Calculated properties

| Crystal | Functional | Minimum adsorbate–surface C–Rh distance [Å] | Minimum adsorbate–surface O–Rh distance [Å] | Maximum C-C bond length within the adsorbate [Å] | Intra-adsorbate C–O bond length [Å] |
|---|---|---|---|---|---|
| CCHCHCCHCHCH2CO/Rh(211) adsorption system | rev-vdW-DF2 | 1.97 | 2.06 | 1.51 | 1.30 |